Pd₄Ag₃Ga (space group I4/mmm, tetragonal) by r2SCAN meta-GGA → average volume of palladium atoms by Bader partitioning 16.5 Å3, average volume of silver atoms by Bader partitioning 15.6 Å3, average volume of gallium atoms by Bader partitioning 12.3 Å3